## B in the Si(001) surface at a strain of +1.5% and Sb chemical potential Δμ = −0.46 eV
VASP (PBE) results
surface energy per unit area: 0.754 J/m^2
clearing threshold in Δμ: -0.953 eV
chemical-potential margin to the nearest phase boundary: 0.44 eV
segregation energy E_seg: 0.0874 eV